BeAg2GeS4 in I-4, shear strain of +3.38% between the [110] and [001] directions by r2SCAN → energy relative to the unstrained cell 1.726 meV/atom, shear stress 0.845 GPa
InGa3Sb3As in Pmm2, -0.75% strain applied along the [100] axis by PBEsol → energy relative to the unstrained cell 0.385 meV/atom, uniaxial stress, positive in tension -0.581 GPa
SnS (stannous sulfide) in Pnma, +2.4% strain applied along the [001] axis by optB86b-vdW → energy relative to the unstrained cell 0.930 meV/atom, uniaxial stress, positive in tension 0.521 GPa
AgCu2PS4 in Pmn21, biaxially strained by -0.8% in the (001) plane by PBEsol → energy relative to the unstrained cell 1.044 meV/atom, mean in-plane stress, positive in tension -1.169 GPa